Computed values

formula  space group  system  method  remark  result
ScZnAsO  P4/nmm  -  DD-PBE0  -  theoretical smallest direct gap 1.524 eV
ordered In₀.₄Al₀.₆N  No. 166  -1% axial strain in the [112̄0] direction  PET-OMAD-S (machine-learned potential)  -  volume 9.9 Å³ per atom
W5Mo3  P-4m2  -  EAM (force field)  -  lowest optical phonon at the zone centre (negative if imaginary) 126.1 cm⁻¹
ZnBeSi2As4  I-4  -  PET-MAD-S 1.6 (machine-learned potential)  -  bulk modulus 74 GPa
Sc₃Bi₂Se  No. 71  -  HSEsol  -  lowest optical phonon at the zone centre (negative if imaginary) 50.61 cm⁻¹
Mo3TeS8  R-3m  -  rVV10  -  volume 20.9 Å³ per atom
ordered Al₀.₆Ga₀.₄As  No. 160  -  MACE-MPA-0 (machine-learned potential)  -  bulk modulus 77 GPa
β-Sn  No. 141  biaxially strained by +0.8% in the (100) plane  LAK  -  density of states within about 0.2 eV of the Fermi level 0.483 states/eV per atom; mean Fermi velocity 12.41 10⁵ m/s; energy relative to the unstrained cell 0.954 meV/atom; mean in-plane stress, positive in tension 0.615 GPa
NiCu  No. 221  -  r²SCAN  -  density of states within about 0.2 eV of the Fermi level 1.385 states/eV per atom; mean Fermi velocity 2.058 10⁵ m/s; spin polarisation near the Fermi level -70.12 %; largest spin moment on one atom 0.235 μB
ordered Rb₀.₂₅K₀.₇₅IBr₀.₅Cl₀.₅  No. 1  -  GGA-PBEsol  -  density 3.322 g/cm³; mean distance to the nearest neighbour 3.003 Å; lattice constant a 6.453 Å; lattice constant b 6.458 Å; lattice constant c 11.53 Å; mean distance from Rb to its 5 nearest neighbours 3.302 Å
TaPtRhZn  No. 119  -  LDA  -  formation energy -0.61 eV per atom
SiC₂N₄  No. 224  under 4 GPa  r²SCAN  -  volume 20.2 Å³ per atom
K2MoOBr5  I4mm  -  mBEEF  -  largest spin moment on one atom 0.930 μB
TlAlS₂  No. 15  -  r²SCAN  -  lowest optical phonon at the zone centre (negative if imaginary) 29.75 cm⁻¹
CsIrS₂  No. 166  -  GGA-PBEsol  -  formation energy -0.42 eV per atom
Si₃C  No. 164  +2% axial strain in the [112̄0] direction  HSE12s  -  theoretical band gap 0.00 eV
Ba₄Mg₂BiAsSb₂  No. 6  -  GGA-PBEsol  without LO-TO splitting  highest zone-center phonon frequency 261 cm⁻¹
Y₄Rh₄PbSi₃  No. 107  -  PET-OMat-S (machine-learned potential)  -  formation energy -0.86 eV per atom
delta-TiN  -  biaxially strained by -1% in the (111) plane  MEAM (force field)  -  lowest optical phonon at the zone centre (negative if imaginary) 554.6 cm⁻¹
Al₃BP₃Sb  No. 156  under 6 GPa  GGA-PBEsol  -  volume 18.6 Å³ per atom
ordered Mg₀.₂₅Hg₀.₅Zn₀.₂₅Se  No. 111  -  HSE  -  theoretical band gap 1.18 eV
BaAg₂SnS₂Se₂  No. 5  biaxially strained by +1% in the (001) plane  HSE  without LO-TO splitting  highest zone-center phonon frequency 346 cm⁻¹
Ti₄RhAu₇  No. 12  -  PET-OMat-S (machine-learned potential)  -  transverse speed of sound in a polycrystal 1.631 km/s; elastic Debye temperature 213.4 K
In₆PSb₂As₃  No. 5  -  LDA  doubtful: it includes the strain energy of another functional's geometry  formation energy -0.16 eV per atom
CoNbO3  R-3  -  r²SCAN  not the ground state; without LO-TO splitting  highest zone-center phonon frequency 605 cm⁻¹
Y₂SbTe  No. 123  same cell size and shape as In₂SbTe  r²SCAN  -  resistivity times mean free path, ρλ (in the basal plane) 19.73 10⁻¹⁶ Ω m²; resistivity times mean free path, ρλ (along c) 19.59 10⁻¹⁶ Ω m²
ordered Hf₀.₅Zr₁.₅Pt  No. 99  -  GGA-PBEsol  -  lowest optical phonon at the zone centre (negative if imaginary) 71.80 cm⁻¹
AgAuGa2Se4  I-4  -  HSE  -  mean electron effective mass 0.08 electron masses
ZnNi2In  P63/mmc  -  r²SCAN  -  resistivity from phonons at 300 K (in the basal plane) 7.329 μΩ cm; resistivity from phonons at 300 K (along c) 12.43 μΩ cm; electron-phonon coupling constant λ 0.246; electrons' mean free path at 300 K 11.79 nm
orthorhombic LaScO3  Pnma  +1.6% biaxial strain in the (001) plane  r²SCAN  without LO-TO splitting  highest zone-center phonon frequency 649 cm⁻¹
SrAlGaTe₄  No. 23  -  r²SCAN+D3(BJ)  -  formation energy -0.93 eV per atom
Hf₂ZrNbN₄  No. 47  -  SevenNet-l3i5 (machine-learned potential)  -  formation energy -1.57 eV per atom